## MgBeGe2As4 (I-4)
r2SCAN results
average volume per atom: 22.2 Å^3/atom

## Mg₅ZnO₆ (P-6m2)
PBEsol results
min. optical phonon freq. at Γ (imag. as negative): 117.5 1/cm
κ_l,avg (300 K): 29.11 W/m-K
κ_L (⊥ c, 300 K): 28.10 W/m-K
κ_L,c(300 K): 31.14 W/m-K
average κ_L at room temperature (isotopically pure): 30.30 W/m-K

## MgZnO₂ (P4/mmm), at 15 GPa
PBEsol+D3 results
average volume per atom: 8.7 Å^3/atom

## Cu₂ZnTiS₂Se₂ (Fmm2)
LDA results
average volume per atom: 19.3 Å^3/atom

## Cu₂HgSnSSe₃ (Cm)
PBEsol results
formation energy from the elements: -0.28 eV/atom

## NaIn₃Sb₂Te₂ (P-4m2)
r2SCAN results
density: 4.865 g/cm³
mean nearest-neighbour distance: 2.860 Å
lattice parameter a: 4.609 Å
lattice parameter c: 13.92 Å
mean distance between the sodium site and the 4 closest atoms: 3.067 Å

## NaLaAuBi (F-43m)
PET-OMat-S (machine-learned potential) results
min. optical phonon freq. at Γ (imag. as negative): 44.41 1/cm

## Ti₂Pd₂GeSi (R3m)
HSE06 results
theoretical E_g^dir: 1.661 eV